## Sr₂TiPd₃As₄ (space group P4̄m2), neutral Sr_Ti, 40-atom simulation cell, with respect to the elemental phases
PBEsol results
energy of formation: 0.41 eV

## Y₂Sc₅InN₈ (space group C2/m), neutral V_N (next to 3 Sc and 3 Y), 32-atom simulation cell, with respect to the elemental phases
r²SCAN+D3(BJ)-ATM results
energy of formation: 4.24 eV

## Pb₃Sn₃Se₂Te₄ (space group Cm), neutral Pb_Te (site 2 of 4), 36-atom simulation cell, with respect to the elemental phases
r2SCAN results
remark: doubtful
energy of formation: 1.85 eV

## CsRbCa₂Bi₂ (space group P4mm), neutral Biᵢ, 24-atom simulation cell, with respect to the elemental phases
LDA results
remark: doubtful: it includes the strain energy of another functional's geometry
energy of formation: 0.78 eV

## TaVB₃ (space group Cmcm), neutral Vac_V, 50-atom simulation cell, with respect to the elemental phases
HSE06 results
remark: doubtful: it includes the strain energy of another functional's geometry
energy of formation: 3.95 eV

## TiSn₃S₆Se₂ (space group P3m1), neutral V_Sn (site 3 of 3), 36-atom simulation cell, with respect to the elemental phases
rVV10 results
energy of formation: 3.64 eV

## SnGe (space group P2₁), neutral V_Ge (site 1 of 3), 24-atom supercell, Sn-rich conditions
HSE06 results
remark: doubtful: it includes the strain energy of another functional's geometry
energy of formation: 1.99 eV

## Pd₄Au₃Al (space group I4/mmm), neutral V_Au (next to 4 Au and 8 Pd), 32-atom simulation cell, with respect to the elemental phases
HSE06 results
remark: doubtful: it includes the strain energy of another functional's geometry
energy of formation: 1.47 eV

## InCu₃O₂ (space group Ibam), neutral Cu_In, 36-atom simulation cell, with respect to the elemental phases
LDA results
remark: doubtful: it includes the strain energy of another functional's geometry
energy of formation: 1.00 eV

## RhCo₂Ni₉ (space group P4/mmm), neutral Co_Rh, 48-atom simulation cell, with respect to the elemental phases
PET-OMat-S (machine-learned potential) results
energy of formation: -0.10 eV

## In₃Ga₅Se₈ (space group P3m1), neutral V_Se (site 8 of 8), 64-atom simulation cell, with respect to the elemental phases
SCAN+rVV10 results
remark: doubtful: it includes the strain energy of another functional's geometry
energy of formation: 2.14 eV

## Pd₃Te₈ (space group R3̄), neutral V_Pd, 33-atom supercell, Pd-rich conditions
optPBE-vdW results
remark: doubtful: it includes the strain energy of another functional's geometry
energy of formation: 1.21 eV